DFT results

## KCrF2Cl2 in P4/mmm, No. 123
HSE06 results
remark: not the ground state
max. atomic spin moment m_s: 2.873 Bohr magnetons

## Ti3Ag3Pt2 in R-3m, No. 166
HSE06 results
remark: doubtful: it includes the strain energy of another functional's geometry
ΔE_f: -0.19 eV atom⁻¹

## CrAu3 in Pm-3m, No. 221, under biaxial strain of +2% in the (001) plane
r²SCAN results
total magnetic moment per atom: 1.15 μB/atom

## Ca2ZnSn in Fm-3m
AM05 results
bulk modulus: 38 GPa

## Ba3LiMg4 in P4/mmm, No. 123
PET-MAD-S 1.6 (machine-learned potential) results
ΔE_f: -0.02 eV atom⁻¹

## Pd3Pt2Fe3 in R-3m, No. 166
MACE-MPA-0 (machine-learned potential) results
remark: not the ground state
volume per atom: 14.6 Å^3/atom

## Ru3CoCu6Al2 in Cm, +3% uniaxial strain along [010]
PET-OMat-S (machine-learned potential) results
volume per atom: 12.7 Å^3/atom

## SiC2N4 in Pn-3m, No. 224, under biaxial strain of +1.2% in the (111) plane
G0W0+BSE results
binding energy of the first direct exciton: 2.060 eV

## Cu2GaAlSe4 in Aem2, No. 39, under biaxial strain of +3.6% in the (001) plane
r²SCAN results
maximum first-shell Ga–neighbour separation r_max: 2.526 Å
out-of-plane strain normal to (001): -4.414 %

## Cu3GeO4 in I-42m, No. 121
PBEsol results
density of electronic states g(E) within roughly 0.2 eV on either side of the Fermi level: 0.668 states/eV per atom
spin polarisation in the vicinity of the Fermi level: -65.36 %
max. atomic spin moment m_s: 0.271 Bohr magnetons

## CdSn3Se4 in R-3m, No. 166, R3m configuration, 12% heteroatomic pairs
MACE-MPA-0 (machine-learned potential) results
volume per atom: 26.6 Å^3/atom

## Co2Cu7 in P-31m, No. 162
SevenNet-l3i5 (machine-learned potential) results
c44: 46.87 GPa
ν_VRH: 0.377
isotropic aggregate V_P: 5.378 km/s
polycrystalline transverse sound velocity: 2.390 km/s
Debye temperature (elastic): 355.7 K